Computed values

the reaction ScCp3* → Sc(cyclo[CCHCHCHCH])Cp2* + H* on Al/Sc-terminated Al3Sc(111) precovered with 3.4 C2H5 per nm², 2.03 nm² cell | rev-vdW-DF2 (remark: this method missed its lab check on clean surfaces' barriers; the layer rearranges into a higher form than its reference, and a lower one may exist; the surface itself rearranges) | E_TS − E_IS, with the adsorbed reactant as initial state: 0.95 eV
reaction HCl* → Cl* + H* on Ni-terminated δ-Ni2Si(100) (axes b < a < c) precovered with 3.8 SiCl per nm², slab cell with a surface area of 1.05 nm² | optB88-vdW//rev-vdW-DF2 (remark: the same calculation in rev-vdW-DF2 missed its lab check on clean surfaces' barriers) | E_TS − E_IS, with the adsorbed reactant as initial state: 0.13 eV | reverse barrier height, E_b,rev, from products at infinite separation on the surface: 0.77 eV
reaction Al(EtCp)I2* → Al(EtCp)I* + I* on Al-terminated Ni2Al3(10-11) | rev-vdW-DF2 (remark: this method missed its lab check; an adsorbate's ring lies on the surface, and has nearly left its metal) | E_TS − E_IS, with the adsorbed reactant as initial state: 0.03 eV
the reaction HCHO* → CH2* + O* on Ir(111) precovered with 2.9 PF3 per nm², 1.03 nm² cell | optB88-vdW//rev-vdW-DF2 (remark: the same calculation in rev-vdW-DF2 missed its lab check on clean surfaces' barriers) | E_TS − E_IS, with the adsorbed reactant as initial state: 1.00 eV | ΔE_TS relative to the clean surface (gas-phase reference for both): 0.01 eV
reaction Rh(EtCp)(CO)2* → Rh(cyclo[C(CHCH3)CHCHCHCH])(CO)2* + H* on Rh(111) precovered with 7.6 CO per nm², slab cell with a surface area of 1.57 nm² | rev-vdW-DF2 (remark: this method missed its lab check on clean surfaces' barriers) | E_TS − E_IS, with the adsorbed reactant as initial state: 0.63 eV | ΔE_TS relative to the clean surface (gas-phase reference for both): 0.54 eV
H2O* → OH* + H* on Ru(0001) precovered with 6.9 Cl/nm², slab cell with a surface area of 1.02 nm² | rev-vdW-DF2 (remark: this method missed its lab check on clean surfaces' barriers) | E_TS − E_IS, with the adsorbed reactant as initial state: 1.31 eV | reverse barrier height, E_b,rev, from products at infinite separation on the surface: 0.68 eV | E_TS relative to the gas-phase reactant: 0.58 eV | ΔE_TS relative to the clean surface (gas-phase reference for both): 0.38 eV
reaction Ni(CH2CHCH2)(Cp)* → Ni(cyclo[CCHCHCHCH])(CH2CHCH2)* + H* on Ni/Si-terminated NiSi(111) precovered with 4.3 I per nm², slab cell with a surface area of 1.16 nm² | rev-vdW-DF2 (remark: this method missed its lab check on clean surfaces' barriers; the layer rearranges into a higher form than its reference, and a lower one may exist; the barrier may be too high, as the path starts above the reactants' lowest state) | E_TS − E_IS, with the adsorbed reactant as initial state: 0.92 eV
bond-breaking step CH3OH* → CH2OH* + hydrogen adatom on molybdenum (321) with a preadsorbed (CH3)3CN density of 3.0 nm⁻², slab cell with a surface area of 1.67 nm² | r2SCAN+rVV10//rev-vdW-DF2 (remark: the same calculation in rev-vdW-DF2 missed its lab check on clean surfaces' barriers; the layer has a lower arrangement that the search missed; the layer rearranges into a higher form than its reference, and a lower one may exist; the search may have missed a lower arrangement of the layer) | E_TS − E_IS, with the adsorbed reactant as initial state: 0.92 eV | reverse barrier height, E_b,rev, from products at infinite separation on the surface: 1.83 eV
HfSi(210) surface reaction SiCl2F* → SiClF* + Cl* (Si-terminated slab, cell edges b < c < a) | RPBE//rev-vdW-DF2 | E_TS − E_IS, with the adsorbed reactant as initial state: 0.08 eV
AlH2(C5H5)(ads) → AlH(C5H5)(ads) + H(ads) on CoAl(110) with mixed Al/Co termination | rev-vdW-DF2 (remark: this method missed its lab check; an adsorbate's ring lies on the surface, and has nearly left its metal) | E_TS − E_IS, with the adsorbed reactant as initial state: 0.04 eV
the reaction HI* → H* + I* on Co/Si-terminated CoSi(100) precovered with 6.0 I per nm², 1.17 nm² cell | RPBE//rev-vdW-DF2 (remark: the reactant is unbound in this method, so this means little) | E_TS − E_IS, with the adsorbed reactant as initial state: 1.13 eV
Ta(CH3O)4(NH2)* → Ta(CH3O)4* + NH2* on TaN(10-11) (ε phase, N-term.) | r2SCAN+rVV10//rev-vdW-DF2 (remark: the same calculation in rev-vdW-DF2 missed its lab check; a bond is so stretched that an adsorbate may be little more than its pieces) | E_TS − E_IS, with the adsorbed reactant as initial state: 0.70 eV
the reaction Hf(N(CH3)2)Cp(NH)* → HfCp(NH)* + N(CH3)2* on Hf/N-terminated HfN(100) | rev-vdW-DF2 (remark: this method missed its lab check) | E_TS − E_IS, with the adsorbed reactant as initial state: 1.38 eV
reaction Si3H8* → SiH3SiH2* + SiH3* on Si-terminated CoSi2(111) whose surface already holds 3.6 CO per nm², slab cell with a surface area of 1.12 nm² | optB88-vdW//rev-vdW-DF2 (remark: the same calculation in rev-vdW-DF2 missed its lab check on clean surfaces' barriers) | E_TS − E_IS, with the adsorbed reactant as initial state: 0.98 eV | E_TS relative to the gas-phase reactant: 0.33 eV | ΔE_TS relative to the clean surface (gas-phase reference for both): 0.07 eV
reaction AlH3(N(CH3)3)* → AlH3* + N(CH3)3* on Al/Rh-terminated RhAl(110) precovered with 15.8 Al per nm², slab cell with a surface area of 1.01 nm² | optB88-vdW//rev-vdW-DF2 (remark: the same calculation in rev-vdW-DF2 missed its lab check on clean surfaces' barriers; the surface itself rearranges; an adsorbed state may be short-lived; the barrier may be too high, as the path starts above the reactants' lowest state) | E_TS − E_IS, with the adsorbed reactant as initial state: 0.75 eV
reaction SiCl* → Cl* + Si* on Si-terminated NiSi2(111) precovered with 15.6 Si per nm², slab cell with a surface area of 1.15 nm² | RPBE//rev-vdW-DF2 (remark: the surface itself rearranges; the barrier may be too high, as the path starts above the reactants' lowest state) | E_TS − E_IS, with the adsorbed reactant as initial state: 1.02 eV | reverse barrier height, E_b,rev, from products at infinite separation on the surface: 0.79 eV
step CH2C* → CH2* + C* on θ-CuAl2(101) terminated by both Al and Cu | r2SCAN+rVV10//rev-vdW-DF2 (remark: the same calculation in rev-vdW-DF2 missed its lab check; the surface itself rearranges) | E_TS − E_IS, with the adsorbed reactant as initial state: 1.68 eV
the reaction Al(CH3CH(CH2)CH3)2Cl* → Al(CH3CH(CH2)CH3)2* + Cl* on Al/Ru-terminated RuAl(110) | r2SCAN+rVV10//rev-vdW-DF2 (remark: the same calculation in rev-vdW-DF2 missed its lab check; the slab's lower magnetic state isn't used) | E_TS − E_IS, with the adsorbed reactant as initial state: 0.35 eV | E_TS relative to the gas-phase reactant: -2.61 eV
the reaction Ni(EtCp)2* → Ni(EtCp)* + (EtCp)* on Al/Ni-terminated NiAl(110) precovered with 7.3 CH3 per nm², 1.64 nm² cell | RPBE//rev-vdW-DF2 (remark: the barrier may be too high, as the path starts above the reactants' lowest state; a lower path, on which other bonds change too, may exist; the reactant is unbound in this method, so this means little) | E_TS − E_IS, with the adsorbed reactant as initial state: 3.56 eV
Cl elimination from adsorbed SiClF to adsorbed SiF on Si-terminated ZrSi2(021) (lattice axes c < a < b) | rev-vdW-DF2 (remark: this method missed its lab check; the barrier may be too low, as DFT didn't follow the whole path; the saddle is mainly another motion than the bond's breaking) | E_TS − E_IS, with the adsorbed reactant as initial state: 0.25 eV
reaction MoBr* → Mo* + Br* on Mo/Si-terminated tetragonal MoSi2(110) | rev-vdW-DF2 (remark: this method missed its lab check; the saddle has no imaginary mode on a rigid slab) | E_TS − E_IS, with the adsorbed reactant as initial state: 0.83 eV
reaction Co(tmeda)(C2H5)Cl* → Co(tmeda)(C2H4)Cl* + H* on Co(0001), tmeda: tetramethylethylenediamine | rev-vdW-DF2 (remark: this method missed its lab check; the barrier may be far too high, as the path may not begin at the reactant's lowest pose; further bonds break past the saddle) | E_TS − E_IS, with the adsorbed reactant as initial state: 1.46 eV
SiH3Cl* → SiH2Cl* + H* reaction on PF3-precovered (3.1 PF3/nm²) RuSi(110) of CsCl type with Ru/Si termination, slab cell with a surface area of 0.97 nm² | RPBE//rev-vdW-DF2 (remark: it may split as it lands) | E_TS − E_IS, with the adsorbed reactant as initial state: 0.27 eV
elementary step SiH4* → SiH3* + H* on the Si termination of TaSi2(10-12) at 7.9 nm⁻² Br precoverage, slab cell with a surface area of 1.53 nm² | rev-vdW-DF2 (remark: this method missed its lab check on clean surfaces' barriers; the surface itself rearranges; it may split as it lands; the layer has a lower arrangement that the search missed; the layer rearranges into a higher form than its reference, and a lower one may exist; may include a further rebuilding of the surface; getting through the layer probably has a higher barrier) | E_TS − E_IS, with the adsorbed reactant as initial state: 1.18 eV
reaction SiH2Cl2* → SiH2Cl* + Cl* on Si-terminated IrSi(011) (axes b < a < c) precovered with 2.5 CH2CHCH2 per nm², slab cell with a surface area of 1.57 nm² | r2SCAN+rVV10//rev-vdW-DF2 (remark: the same calculation in rev-vdW-DF2 missed its lab check on clean surfaces' barriers; DFT didn't follow the whole path) | E_TS − E_IS, with the adsorbed reactant as initial state: 0.38 eV | reverse barrier height, E_b,rev, from products at infinite separation on the surface: 2.04 eV | E_TS relative to the gas-phase reactant: -0.01 eV
reaction Pt(CH3)3(Cp)* → Pt(cyclo[CCHCHCHCH])(CH3)3* + H* on Si-terminated PtSi(011) (axes b < a < c) precovered with 3.8 CH3 per nm², slab cell with a surface area of 1.58 nm² | r2SCAN+rVV10//rev-vdW-DF2 (remark: the same calculation in rev-vdW-DF2 missed its lab check on clean surfaces' barriers) | E_TS − E_IS, with the adsorbed reactant as initial state: 1.26 eV | E_TS relative to the gas-phase reactant: -0.67 eV